DFT results

1. KCu3Se2 (R3m): r2SCAN volumetric mass density 5.35 g cm⁻³, atomisation energy per atom 3.35 eV/atom, DOS at the Fermi level 0.033 per eV per atom